First-principles data

Crystal; System; Theory; Remark; Result
a-In-Ga-O (cation ratio In:Ga = 2:1); "O atom (bonded to 2 In and 1 Ga; 3.98 Å from the defect) at an O vacancy holding one H (charge +1; as H on metal; the missing O was bonded to 4 In; nearest metals In at 2.2 Å, In at 2.2 Å, In at 2.4 Å, In at 2.6 Å and In at 3.6 Å)"; DFT-r2SCAN; "such values missed their lab check; a learned potential made the glass; the sign means little, as η is near 1"; "quadrupole coupling C_Q of ¹⁷O -3.99 MHz; field-gradient asymmetry η 0.98"
monoclinic HfO2; Ta_Hf–La_Hf complex, lowest formation energy configuration for each q; DFT-HSE06; "the supercell may bias an open shell's anisotropy; not checked against measurements"; "change in formation energy at a hydrostatic volume change of -1.5% (charge -1, Fermi level at the valence band top) 233 meV; change in formation energy at a hydrostatic volume change of +1.5% (charge -1, Fermi level at the valence band top) -234 meV; change in formation energy at -2% biaxial strain in the (001) plane (charge -1, Fermi level at the valence band top) 499 meV; change in formation energy at +2% biaxial strain in the (001) plane (charge -1, Fermi level at the valence band top) -480 meV; change in formation energy at -1% strain under uniaxial stress along [100] (charge -1, Fermi level at the valence band top) 111 meV; change in formation energy at +1% strain under uniaxial stress along [100] (charge -1, Fermi level at the valence band top) -118 meV"